Computed values

PBEsol+SOC run on GaBNP (P3m1), on the lattice of AlBNP finished: calculated minimum direct band gap = 0.561 eV